Calculated properties

Within HSE06 ΔSCF on r²SCAN+rVV10 geometries, a surface N atom (bonded to 2 H and Si, and to Al of the adsorbate; donating 2 H bonds to N; 0.1 Å below the adsorbate-free surface's top heavy atom) beside intact adsorbed AlCl3 on β-Si3N4(0001) termination carrying 6.0 NH2 + 6.0 NH per nm² (areal coverage of 0.67 per square nanometer) (remark: its lab check passed, but had no case like this) is found to have a binding energy Eb of the nitrogen 1s level with respect to the vacuum level of the surface without adsorbates (calibrated to one measured line) of 403.07 eV and a ΔBE(N 1s) vs. the substrate peak of 2.64 eV.
Within PBEsol ΔSCF on r²SCAN+rVV10 geometries, an N atom (in C10H31N5Ta; bonded to H, 2 C and Ta) of reacted Ta(NMe2)5 (turned into C10H31N5Ta (with H from the slab, on O)) on (101) face of alpha-cristobalite SiO2 carrying 4.9 hydroxyls per square nanometre as single silanols (areal coverage of 0.61 per square nanometer) (remark: its lab check passed, but had no case like this; other products may be lower) is found to have a binding energy Eb of the nitrogen 1s level with respect to the vacuum level of the surface without adsorbates (calibrated to one measured line) of 405.14 eV.